Simulation summary

* trigonal YZn2Si2 (P-3m1): PET-OMat-S (machine-learned potential) formation energy from the elements -0.30 eV/atom
* HfSnS3Se, atomically thin sheet: DFT (r2SCAN) (remark: doubtful: it includes the strain energy of another functional's geometry) formation energy from the elements -1.06 eV/atom